{"formula": "cubic ZrN", "sg": "Fm-3m", "case": "point defect He_i, at 1 bar He, assuming no compound formation", "xc": "r²SCAN+rVV10 on rescaled r²SCAN geometries", "remark": "not checked against measurements", "log₁₀ c_eq (dissolved He atoms per host atom, T = 100 °C)": -61.1, "log₁₀ c_eq (dissolved He atoms per host atom, T = 400 °C)": -36.8, "log₁₀ c_eq (dissolved He atoms per host atom, T = 800 °C)": -25.6}